Calculated properties

Formula  Space group  Theory  Relative change in magnetic moment per unit volumetric strain, (dM/M)/(dV/V)  Bulk modulus (K) [GPa]
Nb$_{5}$MnRu$_{6}$  Immm  r2SCAN  1.11  238
FeGe$_{2}$  I4/mcm  r2SCAN  1.61  116
PdRhO$_{4}$  P2$_{1}$/c  r2SCAN  0.27  214
Ca$_{2}$LaCo$_{4}$Ga$_{2}$  C2/m  r2SCAN  1.27  66.6